Formula & Space group & Case & Functional & Remark & Result & experimental value \\
\hline
ordered Hf$_{0.5}$Zr$_{0.5}$O$_2$ & Pmmn & (1 0 0) facet, 5.4 Å thick layer & HSE06@PBE & - & theoretical E$_{gap}$ 4.32 eV & - \\
ordered Ti$_3$In$_{0.5}$Ga$_{0.5}$ & P-6m2 & - & DFT-r2SCAN & - & density of electronic states g(E) within roughly 0.4 eV on either side of the Fermi level 0.958 states/eV per atom & - \\
NiAg & Pm-3m & (1 1 0) facet, 17.0 Å thick layer & EAM (force field) & - & surface formation energy 1.04 J/m^2 & - \\
Ti$_2$HfCN$_2$ & Imm2 & - & DFT-PBEsol & - & lattice parameter a 3.080 angstrom; unit-cell parameter b 4.335 angstrom; lattice parameter c 9.254 angstrom; D$_{calc}$ 8.447 g/cm³; mean nearest-neighbour distance 2.133 angstrom; shortest interatomic distance 2.109 angstrom & - \\
CoNiCu$_2$Al$_6$ & P3m1 & neutral Al vacancy defect (next to 6 Al, 4 Cu and 1 Ni), supercell size: 30 atoms & DFT-PBEsol & - & density of electronic states g(E) within roughly 0.4 eV on either side of the Fermi level 0.327 states/eV per atom & - \\
L12 HfAl$_3$ & Pm-3m & (1 1 1) facet, 21.1 Å thick layer & DFT-PBEsol & - & mean nearest-neighbour distance 2.831 angstrom; slab thickness d between the centres of the outermost atoms 19.09 angstrom; shortest interatomic distance 2.753 angstrom & - \\
Si & Ia-3 & As substituting for Si, 6.25% As & DFT-r2SCAN & - & lattice parameter a 6.653 angstrom; average of the 4 shortest interatomic distances from the doping site 2.442 angstrom; volume change per atom 0.381 % & - \\
Pb2SSe & R-3m & (11-20) surface, 6.4 Å film & DFT-r2SCAN & - & work function φ 4.33 eV & - \\
BaSiN$_2$ & Cmce & (0 0 1) facet, 7.7 Å thick layer & DFT-PBE & - & mean nearest-neighbour distance 1.956 angstrom; slab thickness d between the centres of the outermost atoms 6.464 angstrom; shortest interatomic distance 1.658 angstrom & - \\
ordered HgS$_{0.5}$Se$_{0.5}$ & P3m1 & - & DFT-PBE & without LO-TO splitting & highest-frequency Γ mode without LO–TO splitting 227 cm-1 & - \\
In$_2$AlP$_2$As & P3m1 & (11-20) facet, 4.2 Å thick layer & DFT-PBE & - & valence band maximum below the vacuum level 5.52 eV & - \\
marcasite-type FeP$_2$ & Pnnm & - & DFT-r2SCAN & - & theoretical largest spacing between adjacent energy levels near the Fermi level 0.658 eV; theoretical HOMO-LUMO energy gap ΔE$_{HL}$ 0.658 eV & band gap 0.4 eV (C18) \\
PbSnO2 & Imma & (110) surface, 5.9 Å film & PET-MAD-S 1.6 (machine-learned potential) & - & surface formation energy 0.53 J/m^2 & - \\
ordered Ti$_{0.5}$Zr$_{0.5}$Te$_2$ & P2/m & 2D sheet, 1-layer & DFT (LDA) & - & work function φ 5.15 eV & - \\
ordered Ga$_{0.8}$Al$_{0.2}$As$_{0.2}$P$_{0.6}$Sb$_{0.2}$ & Cm & - & DFT-PBEsol & - & D$_{calc}$ 4.461 g/cm³; mean nearest-neighbour distance 2.395 angstrom; lattice parameter a 20.64 angstrom; unit-cell parameter b 3.976 angstrom; lattice parameter c 5.613 angstrom; ∠(a, c) of the conventional cell 105.7 deg & - \\
Ag3Au3Sn2 & P-6m2 & In substituting for Sn (site 2 of 2), 1 in 6 & DFT-r2SCAN & - & lattice parameter a 6.082 angstrom; lattice parameter c 4.728 angstrom; average of the 12 shortest interatomic distances from the doping site 2.977 angstrom; volume change per atom -0.342 % & - \\